Simulation summary

## a-SiC:H (42 at.% H, Si₄₀C₄₄H₆₀), reaction Si-Si + H2 → Si-H + H-Si of one molecule with one Si-Si bond, at one 2.4 Å bond picked as typical, with the attacked Si bonded to 3 C and 1 Si, and the leaving Si to 1 H, 1 C and 2 Si at angles of 106°, 107° and 115° to the bond, in the product
r2SCAN+rVV10 results
remark: the glass is a bond-switching model
Si···Si separation between the attacked centre and the departing atom: 3.34 Å
distance between the attacked Si and the attacking H of the molecule: 1.49 Å
distance between the molecule's attacking and transferred hydrogen atoms: 2.07 Å
Si(leaving)–H(transferred) distance: 1.48 Å